Simulation summary

C15 HfCo₂ in Fd3̄m, No. 227 by PBE0 -> spin moment of Hf 0.35 μB, spin moment of Co 2.02 μB
C15 HfZn2 in Fd-3m by rVV10 -> spin moment of Hf 0.32 μB